Compound, Method, Result
P63/mmc Zn(0001) on F-43m AlAs(110), r²SCAN+rVV10, shortest distance across 2.50 Å; interface dipole -0.317 eV
cubic Pb (111)/cubic SrS (100) interface, r²SCAN+rVV10, shortest distance across 3.07 Å; interface dipole 0.961 eV
Fm-3m NbN(100) on Fd-3m C(100), r²SCAN+rVV10, shortest distance across 1.51 Å; interface dipole -3.01 eV
I-4 ZnGa2Se4(100) on F-43m GaAs(100), r²SCAN+rVV10, shortest distance across 2.41 Å
tetragonal PdHg (101)/tetragonal Cu2CdGeSe4 (001) interface, r²SCAN+rVV10, shortest distance across 2.61 Å; interface dipole 0.301 eV
rhombohedral Bi (01-12)/orthorhombic MgB4 (100) interface, r²SCAN+rVV10, shortest distance across 3.00 Å; interface dipole 0.0501 eV
monoclinic NdSe2 (100)/cubic Si (100) interface, r²SCAN+rVV10, shortest distance across 2.35 Å; interface dipole 0.471 eV
cubic Ag (111)/cubic AlP (111)A interface, r²SCAN+rVV10, shortest distance across 2.60 Å; interface dipole 0.476 eV
cubic Al (110)/cubic TlCl (110) interface, r²SCAN+rVV10, shortest distance across 2.33 Å; interface dipole 0.437 eV
Im-3m Na(110) on I-42d CuAlSe2(101), r²SCAN+rVV10, shortest distance across 2.80 Å; interface dipole -1.33 eV
hexagonal Ti (10-10)/tetragonal Mg2NF (001) interface, r²SCAN+rVV10, shortest distance across 1.97 Å; interface dipole 1.78 eV
monoclinic Sr2Ru3O10 (110)/hexagonal MoTe2 (0001) interface, r²SCAN+rVV10, shortest distance across 2.76 Å; interface dipole 0.494 eV